## an O vacancy in amorphous In-Ga-Zn oxide (In:Ga:Zn = 1:2:1), 171-atom sample no. 8
DD-PBE0 + transition-state theory with r2SCAN prefactors results
remark: a learned potential made the glass; not checked against measurements; corrected for the glass's own relaxation
activation energy of the defect's diffusivity (charge +2, 100 to 400 °C): 1.32 eV
log10 of the diffusivity's Arrhenius prefactor in cm²/s (charge +2, 100 to 400 °C): -1.6

## missing oxygen atom in amorphous In-Ga oxide with an In-to-Ga atomic ratio of 1:1, 180-atom model no. 4
HISS + transition-state theory with r2SCAN prefactors results
remark: a learned potential made the glass; not checked against measurements; corrected for the glass's own relaxation
activation energy of the defect's diffusivity (charge +2, 100 to 400 °C): 1.99 eV
log10 of the diffusivity's Arrhenius prefactor in cm²/s (charge +2, 100 to 400 °C): 0.0

## an O vacancy in amorphous In-Ga oxide (In:Ga = 2:1), 180-atom sample no. 8
r2SCAN + transition-state theory results
remark: a learned potential made the glass; not checked against measurements; the highest saddle's energy is only estimated
activation energy of the defect's diffusivity (charge +2, 100 to 400 °C): 0.94 eV
log10 of the diffusivity's Arrhenius prefactor in cm²/s (charge +2, 100 to 400 °C): -3.0

## H_i defect in amorphous In-Ga-Zn oxide, cation ratio In:Ga:Zn = 2:1:2, 161-atom model no. 6
HISS + transition-state theory with r2SCAN prefactors results
remark: a learned potential made the glass; the activation energy is too high, to judge by measurements
activation energy of the defect's diffusivity (charge +1, 100 to 400 °C): 1.48 eV
log10 of the diffusivity's Arrhenius prefactor in cm²/s (charge +1, 100 to 400 °C): -1.6

## missing oxygen atom in amorphous In-Ga oxide with an In-to-Ga atomic ratio of 3:1, 180-atom model no. 6
HSE06 + transition-state theory with r2SCAN prefactors results
remark: a learned potential made the glass; not checked against measurements; corrected for the glass's own relaxation
activation energy of the defect's diffusivity (charge +2, 100 to 400 °C): 1.29 eV
log10 of the diffusivity's Arrhenius prefactor in cm²/s (charge +2, 100 to 400 °C): -0.7

## oxygen vacancy (V_O) in amorphous indium gallium zinc oxide with In:Ga:Zn = 5:1:3, 168-atom model no. 6
HSE06 (relaxed in HSE06) + transition-state theory with r2SCAN prefactors results
remark: a learned potential made the glass; not checked against measurements
activation energy of the defect's diffusivity (charge +2, 100 to 400 °C): 1.29 eV
log10 of the diffusivity's Arrhenius prefactor in cm²/s (charge +2, 100 to 400 °C): 0.1

## oxygen vacancy in amorphous Ga$_2$O$_3$, 180-atom model no. 4
HSE06 (relaxed in HSE06) + transition-state theory with r2SCAN prefactors results
remark: a learned potential made the glass; not checked against measurements; corrected for the glass's own relaxation; a lower path may be missing
activation energy of the defect's diffusivity (charge +2, 100 to 400 °C): 1.48 eV
log10 of the diffusivity's Arrhenius prefactor in cm²/s (charge +2, 100 to 400 °C): -1.8

## a-InGaZnO$_4$ (cooled at 270 K/ps) with interstitial H, sample average
DD-PBE0 + transition-state theory with r2SCAN prefactors results
remark: a learned potential made the glass; the activation energy is too high, to judge by measurements
activation energy of the defect's diffusivity (charge +1, 100 to 400 °C): 1.32 eV

## H_i defect in amorphous In-Ga-Zn oxide, cation ratio In:Ga:Zn = 1:1:2, 162-atom model no. 4
r2SCAN + transition-state theory results
remark: a learned potential made the glass; the activation energy is too high, to judge by measurements
activation energy of the defect's diffusivity (charge +1, 100 to 400 °C): 1.38 eV
log10 of the diffusivity's Arrhenius prefactor in cm²/s (charge +1, 100 to 400 °C): -1.6

## oxygen vacancy (V_O) in amorphous indium gallium zinc oxide with In:Ga:Zn = 2:3:1, 174-atom model no. 4
HISS + transition-state theory with r2SCAN prefactors results
remark: a learned potential made the glass; not checked against measurements; the highest saddle's energy is only estimated; corrected for the glass's own relaxation
activation energy of the defect's diffusivity (charge +2, 100 to 400 °C): 1.31 eV
log10 of the diffusivity's Arrhenius prefactor in cm²/s (charge +2, 100 to 400 °C): -0.2

## interstitial H in amorphous Ga-Zn oxide (Ga:Zn = 2:1), 168-atom sample no. 1
DD-PBE0 + transition-state theory with r2SCAN prefactors results
remark: a learned potential made the glass; the activation energy is too high, to judge by measurements
activation energy of the defect's diffusivity (charge +1, 100 to 400 °C): 1.33 eV
log10 of the diffusivity's Arrhenius prefactor in cm²/s (charge +1, 100 to 400 °C): -0.3

## H_i defect in amorphous In-Ga-Zn oxide, cation ratio In:Ga:Zn = 2:2:1, 168-atom model no. 5
DD-PBE0 + transition-state theory with r2SCAN prefactors results
remark: a learned potential made the glass; the activation energy is too high, to judge by measurements
activation energy of the defect's diffusivity (charge +1, 100 to 400 °C): 1.33 eV
log10 of the diffusivity's Arrhenius prefactor in cm²/s (charge +1, 100 to 400 °C): -0.7